Simulation summary

Formula  Symmetry  Case  Functional  Remark  Result
Zn and Sn co-doped wurtzite GaN (4.17% and 4.17% of cation sites, respectively)  -  unstressed, one Ga44Zn2Sn2N48 SQS, uniform polarity inversion across the flat-layer hexagonal state  r2SCAN+rVV10  -  cell volume per cation at the saddle point 22.54 Å3; c/a ratio in the transition-state geometry 1.426; calculated band gap Eg (at the transition state) 1.66 eV
hydroxylated bixbyite In2O3(111) surface with 3.4 bridging OH groups per nm²  -  surface O atom (bonded to H and In, and to Hf of the adsorbate; 0.5 Å above the adsorbate-free surface's top heavy atom) beside reacted Hf(NEtMe)4 (turned into C12H33HfN4 (with H from the slab, on O)), coverage = 0.56/nm2  PBEsol ΔSCF on r2SCAN+rVV10 geometries  its lab check passed, but had no case like this; other products may be lower  BE(O 1s) relative to E_vac of the surface prior to adsorption (single-line experimental calibration) 535.83 eV; binding energy offset of the oxygen 1s photoemission peak from the substrate's own peak 1.78 eV
aluminum nitride  -  Pt incorporated on the Al sublattice, charge +2, spin 1/2, about Cs symmetry, nucleus: Al with 4 N at 1.87 to 1.96 Å, 3.25 Å from the atom with the most spin, mean of 2 alike  hybrid DFT (HSE06)  the isotropic part lacks core polarization  isotropic hyperfine parameter a for ²⁷Al 4.94 MHz; ²⁷Al anisotropic hyperfine constant b (A∥ = a + 2b) 0.75 MHz
α-cristobalite SiO2(101) with 4.9 single silanols per nm²  -  loss peak (mostly the O-H stretch of weakly hydrogen-bonded OH bonded to Si; the higher in wavenumber of 2 such) in the infrared difference spectrum (after less before, reacting groups only, field normal to the surface, 20 cm-1 line width) of the step O-H* + HfBr4 → O-HfBr3* + HBr, 1.6 nm² cell  r2SCAN+rVV10  such values missed their lab check in r2SCAN+rVV10; the product may have lower forms  vibrational frequency in the harmonic approximation 3779 cm⁻¹
indium gallium oxide (amorphous, 2 In per 1 Ga)  -  In atom (bonded to 6 O; 2.47 Å from the defect) at an O vacancy (charge 0; the missing O was bonded to 4 In; nearest metals In at 1.8 Å, In at 1.9 Å, In at 2.4 Å, In at 2.5 Å and Ga at 3.5 Å)  DFT (r2SCAN)  not checked against measurements; a learned potential made the glass; with the core hole its sign may differ  initial-state In 1s core-level binding energy shift relative to the In average in the defect-free film 0.41 eV; initial-state chemical shift of the In 1s XPS binding energy from the same atom's defect-free value 0.18 eV
an α-In2Se3-type monolayer of AlInTe3 (Te-Al-Te-In-Te from the bottom)  -  the polar form is the one with its fourfold metal below, in the reversed form with its fourfold metal above, on the polar form's lattice  r2SCAN+rVV10  not checked against measurements  minimum bond length d(Al–Te) for Al in 6-fold coordination 2.78 Å; longest Al-Te distance for 6-coordinate Al 2.94 Å; minimum bond length d(In–Te) for In in 4-fold coordination 2.73 Å; longest In-Te distance for 4-coordinate In 2.82 Å
SiH3(NH2) + H2O reaction yielding SiH2(OH)(NH2) + H2 in water  -  1 molar in pure water, molecules treated as undissociated, explicit solvent omitted  r2SCAN-D4/SMD//B3LYP-D4  checked against only a few measurements  reaction Gibbs energy ΔrG at 25 °C -86.4 kJ mol⁻¹
pristine Ru(0001) slab  -  band of the antisymmetric W-C stretch of C bonded to O and W (one mode per cell) at the reacting site after the step W(CO)6 → W(CO)5* + CO*, supercell cross-section 1.0 nm²  DFT (PBEsol)  not checked against measurements; the product may have lower forms  IR intensity per cell with the field normal to the surface 0.4 km/mol
cubic gold  #225  Ir solute substituting for Au at the 60° dislocation with Burgers vector 1/2⟨110⟩, slip vector 1/2⟨110⟩ on (111), line sense along ⟨110⟩, one defect per 8.7 Å of dislocation length  DFT (PBEsol)  -  nearest-neighbor distance of Ir in the bulk 2.85 Å; Lowdin charge of Ir, bulk -0.25 e
4H-silicon carbide  #186  Mg incorporated on the Si sublattice paired with B incorporated on the Si sublattice, 4H polytype, charge +1, spin 1, on the quasi-cubic site of Si and the quasi-cubic site of Si, about C1 symmetry, nucleus: Si with 4 C at 1.85 to 1.88 Å, 1.85 Å from the atom with the most spin  DD-PBE0 on HSE06 geometries  -  ∫(ρ↑ − ρ↓) dV over the atom's Voronoi cell 0.000 electrons
silicon  -  interstitial F atom paired with substitutional Pt, minimum-energy configuration at every charge state  hybrid DFT (HSE06)  -  shift of the defect formation energy on -1.5% hydrostatic volume change, q = -1, Fermi level pinned at the valence band maximum 52 meV; shift of the defect formation energy on +1.5% hydrostatic volume change, q = -1, Fermi level pinned at the valence band maximum -55 meV; formation energy relative to the unstrained crystal at -2% biaxial strain in the (001) plane, most stable orientation, defect charge -1, Fermi energy at the valence band edge -313 meV; formation energy relative to the unstrained crystal at +2% biaxial strain in the (001) plane, most stable orientation, defect charge -1, Fermi energy at the valence band edge -470 meV; ΔE_form (-1% strain, uniaxial stress ∥ [110], q = -1, EF at VBM, most stable orientation) -189 meV; ΔE_form (+1% strain, uniaxial stress ∥ [110], q = -1, EF at VBM, most stable orientation) -161 meV
Ge(100)-2×1 surface saturated with H–Ge–Ge–OH dimers, all oriented the same way within a row  -  surface Ge atom (bonded to O and 2 Ge, and to F of the adsorbate; 1.5 Å below the adsorbate-free surface's top heavy atom) beside reacted NF3 (split into F2N (on Ge) and F (on Ge)), coverage = 0.78/nm2  PBEsol ΔSCF on r2SCAN+rVV10 geometries  a 3p hole stands in for the 3d one; other products may be lower  BE(Ge 3d5/2) relative to E_vac of the surface prior to adsorption (single-line experimental calibration) 34.86 eV; binding energy offset of the germanium 3d5/2 photoemission peak from the substrate's own peak 0.99 eV
structurally rearranged OH-functionalized amorphous Ta2O5 that has adsorbed 0.8 HCl molecules per square nanometer  -  1.27 nm^2 surface supercell  r2SCAN+rVV10  from a provisional projection; one patch of a glass that a learned potential made; the starting surface has a lower form  ⟨ICOHP⟩ of intact Ta–O back bonds, before modification, surface Ta sites taking up 1 added Cl -6.71 eV; final-state average ICOHP of the unbroken back bonds to O of surface Ta atoms having 1 added Cl neighbours -5.87 eV
pristine GaN (10-10) facet  -  surface Ga atom (bonded to 3 N, and to Cl of the adsorbate; 0.1 Å below the adsorbate-free surface's top heavy atom) beside intact adsorbed SiMe3Cl, coverage = 1.01/nm2  HSE06 ΔSCF on r2SCAN+rVV10 geometries  its lab check passed, but had no case like this; at best metastable, as a reacted form is lower  binding energy offset of the gallium 2p3/2 photoemission peak from the substrate's own peak 0.63 eV
solid Pd(C10H5F7NO)2 (C10H5F7NO has SMILES [O-]C(=Cc1ccccn1)C(F)(F)C(F)(F)C(F)(F)F)  -  molecular crystal, space group P21/c, Z = 2 in the primitive cell  r2SCAN+rVV10//rev-vdW-DF2  the same calculation in rev-vdW-DF2 missed its lab check on differences between like compounds  molar enthalpy of sublimation at T = 298 K 181.8 kJ mol⁻¹
initially bare Cu(110), then modified (added Cl: 16.7 per nm²)  -  recoil ejection of Cl from the surface, kick along the outward normal to the Cl atom, which has 2 Cl-Cu bonds to the surface and lies 2.61 Å below the highest atom, 0.72 nm² cell at 0 K, one trajectory after a recoil of 5.866 eV  r2SCAN molecular dynamics  -  spin moment inside the atomic spheres of the chlorine at 9.37 fs 0.00 μ_B; spin moment inside the atomic spheres of the chlorine at 19.5 fs 0.00 μ_B; spin moment inside the atomic spheres of the chlorine at 29.69 fs 0.00 μ_B; spin moment inside the atomic spheres of the chlorine at 40.27 fs 0.00 μ_B; spin moment inside the atomic spheres of the chlorine at 49.9 fs 0.00 μ_B; spin moment inside the atomic spheres of the chlorine at 62.9 fs 0.00 μ_B
Mo monomer on Ta(110) with a quarter of the first-layer atoms replaced by Mn  -  -  DFT (PBEsol)  the clean slab's structure differs between functionals; the added element's arrangement is assumed  energy change on exchange with a top-layer atom 0.312 eV
zinc-blende GaAs  F-43m  interstitial O, charge -2, Td symmetry  PBEsol at r2SCAN's lattice  -  mean O–Ga distance over 4 neighbors of the defect O atom in a 64-site cell with one k-point 2.074 Å
gaseous LuH  -  name: lutetium monohydride  binary-encounter-Bethe (BEB) theory on G0W0 levels//ωB97X-D3(BJ)  not checked against measurements  peak electron-impact TICS 6.45 Å²; electron energy at the ionization cross section maximum 56 eV
amorphous 1:4:1 indium-gallium-zinc oxide  -  Zn atom (neighbours O at 1.91, 2.18, 2.34 and 2.38 Å; H at 1.72 Å; nearest metal Ga at 2.97 Å; 1.72 Å from the defect) at an O vacancy holding one H (charge -1; as H on metal; the missing O was bonded to 1 In, 1 Ga and 1 Zn; nearest metals Zn at 2.2 Å, Ga at 2.2 Å, In at 2.5 Å, Ga at 2.8 Å and Zn at 3.1 Å)  r2SCAN ΔSCF  not checked against measurements; a learned potential made the glass; it may ionize in a larger cell; metals trap two of the electrons, and in HSE06 such forms are almost never as stable as charge +1; without the cell's charged background, about 0.2 eV higher per unit of positive charge  Zn 2p XPS binding energy shift vs. the mean over Zn atoms in the defect-free film 0.51 eV
amorphous 3:2:1 indium-gallium-zinc oxide  -  In atom (bonded to 5 O and 1 H; to 6 O without the defect; 1.90 Å from the defect) at interstitial H (charge -1; as H on metal; nearest metals In at 1.8 Å, In at 1.9 Å, Zn at 3.0 Å, In at 3.2 Å and Ga at 3.2 Å)  DFT (r2SCAN)  such values missed their lab check, which had only other elements; a learned potential made the glass; usually not the lowest form at this charge; includes a lasting rearrangement of the glass  QCC C_Q for In-115 205 MHz; quadrupole asymmetry parameter η 0.41
rutile titanium dioxide  -  vanadium incorporated on the Ti sublattice, charge 0, spin 1/2, about C2v symmetry, nucleus: V with 6 O at 1.73 to 2.16 Å, part of the defect and with the most spin  r2SCAN on HSE06 geometries  not checked against measurements; its structure isn't quite that of the measured centre  ⁵¹V quadrupolar coupling constant -6.64 MHz
wurtzite ZnO  P63mc  Ag on Zn's site next to N on O's site, charge -1, C3v symmetry  PBEsol at r2SCAN's lattice  -  ⟨d(N–Zn)⟩ over 3 Zn neighbors of the defect N 1.907 Å
the aqueous cleavage of the Si-O bond of SiF3-OGa(OH)2(H2O) (a cluster model of a silicate of Ga) by water (helped by H3PO4)  -  3 further explicit waters, etchant at 1 mol/L, associative path  PBE0-D3(BJ)/SMD//B3LYP-D4  this method missed its lab check; the change with temperature is unreliable; the vibrations don't confirm a saddle; the metal has fewer neighbors than in many solids, so may react far more easily than its film; the metal may hold too few waters; forms with a further bridge, which can be much lower, were left out  log10 of the pseudo-first-order Eyring rate constant per bond in s⁻¹ at 80 °C and 1 mol/L etchant 6.2; log10 of the pseudo-first-order Eyring rate constant per bond in s⁻¹ at 160 °C and 1 mol/L etchant 6.8